Zr6RuIn in R-3, #148 was studied in DFT-r2SCAN, where its absorption of a small sphere in water (400 to 700 nm) equals 14 μm²/μm³ and its absorption of a small sphere in water (700 to 1350 nm) equals 4.4 μm²/μm³.
Within DFT-r2SCAN, NbPd2 in Immm, #71 is found to have an energy of formation of -0.44 eV/atom.
ScRh3 in P63/mmc, #194 was studied in DFT-r2SCAN, where its plasma frequency equals 4.97 eV, its rms Fermi velocity equals 4.76 ×10⁵ m/s, its resistivity times mean free path equals 10.2 ×10⁻¹⁶ Ω m², its lowest plasma frequency equals 4.91 eV, its highest plasma frequency equals 5.00 eV and its resistivity times mean free path along best axis equals 9.46 ×10⁻¹⁶ Ω m².
Within DFT-r2SCAN, Ba2AuGa5 in Cmcm, #63 is found to have a reflectance (450 nm) of 53 %, a reflectance (550 nm) of 53 %, a reflectance (633 nm) of 53 % and a reflectance (650 nm) of 53 %.
Within DFT-r2SCAN, Cs2PaUO6 in Fm-3m, #225 is found to have a net moment of 0.10 μB/atom.
In3Ga9Sn2 in Immm was studied in DFT-r2SCAN, where its volume equals 21.8 Å³/atom.
LaRhSi3 in I4mm, #107 was studied in DFT-r2SCAN, where its states at the Fermi level per eV per atom of its element (La 5d) equals 0.29, its states at the Fermi level per eV per atom of its element (La 4f) equals 0.11, its states at the Fermi level per eV per atom of its element (Rh 4d) equals 0.31 and its states at the Fermi level per eV per atom of its element (Si 3p) equals 0.26.
V2CuZn in Pmma was studied in DFT-r2SCAN, where its energy of formation equals -0.05 eV/atom.